Simulation summary

r²SCAN gives yttrium borate (YBO3) (P-1) a conduction-band effective mass at 21° from [011] of 2.2 mₑ, a conduction-band effective mass at 8° from [11−1] of 3.0 mₑ and a conduction-band effective mass at 6° from [101] of 4.7 mₑ.

r²SCAN predicts that Sr2B5O9(OH)·H2O (P1) has a G of 44.8 GPa, an E of 112 GPa, a Poisson ratio of 0.25, a density ρ of 3.23 g/cm³, a B of 70.3 GPa and an A_U of 1.4.

r²SCAN predicts that hafnium disilicide (HfSi2) (Fddd) has an elastic tensor component C44 of 77.0 GPa, an elastic tensor component C55 of 109 GPa and an elastic tensor component C66 of 102 GPa.

r²SCAN predicts that YTaN2 (R-3m) (remark: metallic, and in good metals electrons carry most of the heat) has a κ_e at 300 K (Wiedemann–Franz, PBEsol) of 21 W m⁻¹ K⁻¹, a Pugh's ductility index (B/G) of 1.68, a longitudinal acoustic velocity of 6.68 km s⁻¹, a transverse elastic wave velocity v_t of 3.85 km s⁻¹, a mean acoustic wave velocity of 4.28 km s⁻¹, a θ_Debye of 554 K and a lower limit of lattice thermal conductivity of 1.5 W m⁻¹ K⁻¹.

r²SCAN+rVV10 gives Cs2PdBr3F (Amm2) an energy above hull (E_hull) of 23 meV/atom, a cohesive energy E_c of 3.24 eV/atom and a density ρ of 4.38 g/cm³.

r²SCAN predicts that barium tellurate (BaTeO4) (I4_1/a) has a ∂E_g/∂p of 23.8 meV/GPa, a calculated derivative of the band gap with respect to ln V of -1.47 eV, a calculated volume deformation potential of the minimum direct band gap of -1.47 eV and a B of 61.8 GPa.

r²SCAN predicts that PtAl3 (Cmcm) has a Fermi-level DOS projected onto Pt 5d orbitals (per eV per Pt atom) of 0.14 and a Fermi-level DOS projected onto Al 3p orbitals (per eV per Al atom) of 0.21.

r²SCAN predicts that silver hexafluoroantimonate(V) (AgSbF6) (P-31c) has an EFG V_zz (Ag) of -2.28 ×10²¹ V/m², an asymmetry parameter η of the Ag EFG tensor of 0.00, an EFG V_zz (Sb) of -1.01 ×10²¹ V/m², an asymmetry parameter η of the Sb EFG tensor of 0.00, an abs(C_Q) for Sb of 13.3 MHz and a highest Sb NQR frequency of 3.98 MHz.